Calculated properties

2H-LiTaS₂ was studied in optB88-vdW (remark: without LO-TO splitting), where its highest-frequency Γ mode without LO–TO splitting equals 467 cm⁻¹.
A sheet of CdSnSeTe (+2% biaxial strain in its plane) was studied in GGA-PBEsol (remark: without LO-TO splitting), where its highest-frequency Γ mode without LO–TO splitting equals 175 cm⁻¹.
trigonal Pt₂TeSe₆ (P3̄1m, trigonal) was studied in GGA-PBEsol (remark: doubtful: differences from other cells or methods may come from unequal k-meshes, smearings or other settings; without LO-TO splitting), where its highest-frequency Γ mode without LO–TO splitting equals 199 cm⁻¹.
La3Co2N6 (I4/mmm) was studied in PET-OMat-S (machine-learned potential) (remark: without LO-TO splitting), where its highest-frequency Γ mode without LO–TO splitting equals 637 cm⁻¹.
orthorhombic ZrSiGe₂ (Pmm2, orthorhombic) was studied in HSE (remark: without LO-TO splitting), where its highest-frequency Γ mode without LO–TO splitting equals 357 cm⁻¹.
Within r²SCAN, orthorhombic AuCuZn₂ (Pmmn, orthorhombic) (-0.8% (001) biaxial strain) (remark: without LO-TO splitting) is found to have a highest-frequency Γ mode without LO–TO splitting of 206 cm⁻¹.
Ta4Pd3Au (Pm) was studied in MACE-MPA-0 (machine-learned potential) (remark: without LO-TO splitting), where its highest-frequency Γ mode without LO–TO splitting equals 177 cm⁻¹.
orthorhombic ZnHg₃Se₂Te₂ (Cmm2, orthorhombic) was studied in GGA-PBEsol (remark: without LO-TO splitting), where its highest-frequency Γ mode without LO–TO splitting equals 192 cm⁻¹.